DFT results

| formula | symmetry | system | expt. | method | remark | directional harmonic mean hole mass ⟨1/mh*⟩⁻¹ [m₀] | median of the optical transition energies [eV] | strain energy [meV/atom] | τ_shear [GPa] |
|---|---|---|---|---|---|---|---|---|---|
| trigonal Se | P3121 | +4.5% shear strain between [11-20] and [0001] | unstrained Se (trigonal, P3121): hole mass = 1.4 m_e (density-of-states) | rev-vdW-DF2 | doubtful: it relaxed to a cell whose proportions differ from the given one's by over 8% | 0.193 | 2.271 | 5.375 | 1.508 |